| Crystal | Space group | Case | Theory | Defect formation energy [eV] |
|---|---|---|---|---|
| NbTa$_2$C$_3$ | P$\bar{3}$m1 | $\mathrm{Va_{Nb}}^{×}$, 24-atom cell, from the pure elements | GGA-PBEsol | 4.8 |